First-principles data

wolframite-type manganese molybdate, gap: HSE06, wavelength: 365, period: 100, width: 30, height: 150 by Meep, on r2SCAN+U with the gap of HSE06 -> wire-grid polarization extinction ratio (PER) at 365 nm 12.9 dB, wire-grid pass-axis transmission (365 nm) 75 %